Computed values

At the r2SCAN+rVV10 level, the reaction Ta(NMe2)5 → Ta(NMe2)4* + NMe2* (Ta(NMe2)5 = pentakis(dimethylamido)tantalum) at a full inhibitor layer of (dimethylamino)trimethylsilane (bound by SiMe3(NMe2) → SiC5H14N* + ½ H2; 1.9 per nm²), less one molecule per cell, on Ru (0001), bare (in-plane cell area 1.57 nm²) (remark: not checked against measurements; an unconfirmed saddle) shows an E_TS relative to the separated reactants of -0.77 eV, an activation barrier relative to the adsorbed state of 0.69 eV and a ΔE_TS, inhibited minus uninhibited surface, each at its best site of 1.55 eV.
According to rev-vdW-DF2//r2SCAN+rVV10, the reaction Ru(tmm)(CO)3 → Ru(CO)3* + tmm* (Ru(tmm)(CO)3 = tricarbonyl(trimethylenemethane)ruthenium) at a full inhibitor layer of aniline (bound by aniline → C6H6N* + ½ H2; 5.4 per nm²), less one molecule per cell, on Cu (111), bare (in-plane cell area 1.48 nm²) (remark: not checked against measurements; the top may be a constrained point on the way into the layer) has an E_TS relative to the separated reactants of 2.61 eV, an activation barrier relative to the adsorbed state of 3.03 eV and a ΔE_TS, inhibited minus uninhibited surface, each at its best site of 2.61 eV.